Q: What does r2SCAN meta-GGA give for Si at the Σ5 (001) twist grain boundary in bcc W (substituting for W, 1.99 solute atoms per nm²)?
A: The d_min(Si-W) is 2.61 Å, the net Bader charge of the Si solute atom is -0.48 e and the normal expansion relative to the clean grain boundary is 0.00 Å.